Computed values

rhombohedral Cl6GeK2Sr (space group No. 146) by r2SCAN meta-GGA (remark: doubtful) -> electron effective mass 1.06 m_0
tetragonal O6PbSnTi2 (space group No. 107) by DFT (PBEsol) (remark: doubtful) -> electron effective mass 0.91 m_0
monoclinic CsHSe (space group No. 11) by DFT-LDA -> mean atomic volume 29.2 Å³/atom
tetragonal BiMg2PRb2 (space group No. 99) by r²SCAN+D4 -> mh* (harmonic average over directions) 0.503 m_0
orthorhombic Mg2O3Zn (space group No. 36) by PET-OMAD-S (machine-learned potential) -> energy of mixing ΔE_mix (reference states: ZnO and MgO, both in space group P63mc) -5.541 meV atom⁻¹
tetragonal BeCdP4Si2 (space group No. 82) by DD-PBE0+SOC -> computed VBM–CBM gap 1.91 eV
tetragonal CoCu8 (space group No. 139) by r2SCAN meta-GGA -> magnetic moment per atom 0.20 μB/atom
LaZnPO (space group R-3m) by PET-OMat-S (machine-learned potential) -> G_VRH 49.46 GPa, VRH Young's modulus 125.6 GPa, elastic stiffness c11 164.8 GPa, elastic stiffness c12 64.99 GPa, elastic stiffness c13 51.83 GPa, elastic stiffness c33 153.2 GPa